1. Ni2AuTeO6 (space group P1): HSE free path beyond which half of the heat is carried at 300 K by the Boltzmann equation in HSE06 51.7 nm, share of the heat-carrying phonons' scattering that is by four-phonon collisions at 300 K by the Boltzmann equation in HSE06 9.2 %
2. LiSm2OsO6 (space group P21/c): HSE free path beyond which half of the heat is carried at 300 K by the Boltzmann equation in HSE06 33.4 nm, share of the heat-carrying phonons' scattering that is by four-phonon collisions at 300 K by the Boltzmann equation in HSE06 8.6 %
3. pyrophanite (MnTiO3): HSE free path beyond which half of the heat is carried at 300 K by the Boltzmann equation in HSE06 38.9 nm, share of the heat-carrying phonons' scattering that is by four-phonon collisions at 300 K by the Boltzmann equation in HSE06 7.8 %
4. Y3VO6 (space group R-3, No. 148): HSE free path beyond which half of the heat is carried at 300 K by the Boltzmann equation in HSE06 59.9 nm, share of the heat-carrying phonons' scattering that is by four-phonon collisions at 300 K by the Boltzmann equation in HSE06 2.4 %
5. ScCrTeO6 (space group P-31c, No. 163): HSE free path beyond which half of the heat is carried at 300 K by the Boltzmann equation in HSE06 49.9 nm, share of the heat-carrying phonons' scattering that is by four-phonon collisions at 300 K by the Boltzmann equation in HSE06 2.5 %
6. Hg2BeTe3 (space group Cmc2_1, No. 36): HSE free path beyond which half of the heat is carried at 300 K by the Boltzmann equation in HSE06 116.6 nm, mean lattice thermal conductivity with one isotope of each element at 300 K by the Boltzmann equation in HSE06 1.26 W/(m K), share of the heat-carrying phonons' scattering that is by four-phonon collisions at 300 K by the Boltzmann equation in HSE06 24.6 %
7. SrCuF4 (space group I4/mcm, No. 140): HSE free path beyond which half of the heat is carried at 300 K by the Boltzmann equation in HSE06 27.6 nm, share of the heat-carrying phonons' scattering that is by four-phonon collisions at 300 K by the Boltzmann equation in HSE06 13.0 %
8. Cr2O(PO4) (space group C2/c, No. 15): HSE free path beyond which half of the heat is carried at 300 K by the Boltzmann equation in HSE06 33.9 nm, share of the heat-carrying phonons' scattering that is by four-phonon collisions at 300 K by the Boltzmann equation in HSE06 16.9 %
9. LaTa3O9 (space group Pnma): HSE free path beyond which half of the heat is carried at 300 K by the Boltzmann equation in HSE06 11.0 nm, share of the heat-carrying phonons' scattering that is by four-phonon collisions at 300 K by the Boltzmann equation in HSE06 6.6 %
10. Tb3GaTe2 (space group Immm): HSE free path beyond which half of the heat is carried at 300 K by the Boltzmann equation in HSE06 33.8 nm, share of the heat-carrying phonons' scattering that is by four-phonon collisions at 300 K by the Boltzmann equation in HSE06 10.0 %
11. BaCuInF7 (space group C2/c): HSE free path beyond which half of the heat is carried at 300 K by the Boltzmann equation in HSE06 6.9 nm, share of the heat-carrying phonons' scattering that is by four-phonon collisions at 300 K by the Boltzmann equation in HSE06 23.2 %
12. In2GeTe (space group I-42d, No. 122): HSE free path beyond which half of the heat is carried at 300 K by the Boltzmann equation in HSE06 96.7 nm, share of the heat-carrying phonons' scattering that is by four-phonon collisions at 300 K by the Boltzmann equation in HSE06 19.0 %
13. Y2GaSe (space group Cmcm, No. 63): HSE free path beyond which half of the heat is carried at 300 K by the Boltzmann equation in HSE06 29.4 nm, share of the heat-carrying phonons' scattering that is by four-phonon collisions at 300 K by the Boltzmann equation in HSE06 15.5 %
14. Na2CuFeO4 (space group P2/m, No. 10): HSE free path beyond which half of the heat is carried at 300 K by the Boltzmann equation in HSE06 23.7 nm, share of the heat-carrying phonons' scattering that is by four-phonon collisions at 300 K by the Boltzmann equation in HSE06 6.2 %
15. NiSb2O4 (space group P4_2/mbc, No. 135): HSE free path beyond which half of the heat is carried at 300 K by the Boltzmann equation in HSE06 17.8 nm, share of the heat-carrying phonons' scattering that is by four-phonon collisions at 300 K by the Boltzmann equation in HSE06 19.8 %, rise in the lattice thermal conductivity in HSE06 at 300 K with one isotope of each element 0.9 %
16. ScV2O6 (space group Cm, No. 8): HSE free path beyond which half of the heat is carried at 300 K by the Boltzmann equation in HSE06 5.7 nm, share of the heat-carrying phonons' scattering that is by four-phonon collisions at 300 K by the Boltzmann equation in HSE06 15.6 %, share of the lattice thermal conductivity in HSE06 at 300 K that is left in grains of 50 nm 82.6 %
17. TiV2O4 (space group Fd-3m, No. 227): HSE free path beyond which half of the heat is carried at 300 K by the Boltzmann equation in HSE06 82.3 nm, share of the heat-carrying phonons' scattering that is by four-phonon collisions at 300 K by the Boltzmann equation in HSE06 8.4 %, share of the lattice thermal conductivity in HSE06 at 300 K that is left in grains of 50 nm 40.2 %
18. VOF2 (space group Cc, No. 9): HSE free path beyond which half of the heat is carried at 300 K by the Boltzmann equation in HSE06 7.5 nm, share of the heat-carrying phonons' scattering that is by four-phonon collisions at 300 K by the Boltzmann equation in HSE06 13.6 %, rise in the lattice thermal conductivity in HSE06 at 300 K with one isotope of each element 0.14 %
19. Y4C2F (space group Imma, No. 74): HSE free path beyond which half of the heat is carried at 300 K by the Boltzmann equation in HSE06 13.3 nm, share of the heat-carrying phonons' scattering that is by four-phonon collisions at 300 K by the Boltzmann equation in HSE06 24.6 %
20. Ca2V3O8 (space group C2/m): HSE free path beyond which half of the heat is carried at 300 K by the Boltzmann equation in HSE06 26.5 nm, share of the heat-carrying phonons' scattering that is by four-phonon collisions at 300 K by the Boltzmann equation in HSE06 6.3 %
21. MnGa2O4 (space group Fd-3m): HSE free path beyond which half of the heat is carried at 300 K by the Boltzmann equation in HSE06 113.5 nm, share of the heat-carrying phonons' scattering that is by four-phonon collisions at 300 K by the Boltzmann equation in HSE06 3.5 %
22. Gd2AsO5 (space group P4/n): HSE free path beyond which half of the heat is carried at 300 K by the Boltzmann equation in HSE06 33.1 nm, share of the heat-carrying phonons' scattering that is by four-phonon collisions at 300 K by the Boltzmann equation in HSE06 4.8 %
23. Bi2NiO6 (space group P4_2/mnm, No. 136): HSE free path beyond which half of the heat is carried at 300 K by the Boltzmann equation in HSE06 56.6 nm, share of the heat-carrying phonons' scattering that is by four-phonon collisions at 300 K by the Boltzmann equation in HSE06 4.7 %, rise in the lattice thermal conductivity in HSE06 at 300 K with one isotope of each element 0.43 %
24. Y2Be2GeO7 (space group P-421m): HSE free path beyond which half of the heat is carried at 300 K by the Boltzmann equation in HSE06 56.0 nm, mean lattice thermal conductivity with one isotope of each element at 300 K by the Boltzmann equation in HSE06 4.71 W/(m K), share of the heat-carrying phonons' scattering that is by four-phonon collisions at 300 K by the Boltzmann equation in HSE06 6.5 %